Calculated properties

| Crystal | Symmetry | Functional | Remark | TaS2–TaSe2 mixing energy (R-3m endmembers as reference) [meV per atom] |
|---|---|---|---|---|
| Ta4Se3S5 | Cm | r²SCAN+D3(BJ) | doubtful: it includes the strain energy of another functional's geometry | 1.055 |